Crystal  Space group  Method  Result
Tl4Sm3ErS8  R-3m  r2SCAN+rVV10  electron density-of-states effective mass 1.5 mₑ; effective density of states for electrons at T = 300 K 4.8e+19 per cm³; spacing of the two lowest CBs 0.08 eV; effective mass (holes) 0.36 mₑ; density-of-states mass md* for holes 0.38 mₑ; effective density of states in the valence band at 300 K 6e+18 per cm³
monoclinic CoNb₂O₆  C2/m  r2SCAN+U  electron density-of-states effective mass 2.4 mₑ; effective density of states for electrons at T = 300 K 9.4e+19 per cm³; gap to the next-higher conduction band in the same spin channel 0.23 eV; effective mass (holes) 19 mₑ; density-of-states mass md* for holes 14 mₑ; effective density of states in the valence band at 300 K 1.2e+21 per cm³
jarosite-type KFe₃(SeO₄)₂(OH)₆  -  r2SCAN+U  electron density-of-states effective mass 10 mₑ; effective density of states for electrons at T = 300 K 8.2e+20 per cm³; gap to the next-higher conduction band in the same spin channel 0.00 eV; E_CBM(opposite spin) − E_CBM 0.15 eV; effective mass (holes) 1.4 mₑ; density-of-states mass md* for holes 1.7 mₑ
trigonal Sn₂TeS₆  P3̄1m  r2SCAN+rVV10  electron density-of-states effective mass 1.7 mₑ; effective density of states for electrons at T = 300 K 5.4e+19 per cm³; spacing of the two lowest CBs 0.00 eV; effective mass (holes) 1.2 mₑ; density-of-states mass md* for holes 1.6 mₑ; effective density of states in the valence band at 300 K 5.2e+19 per cm³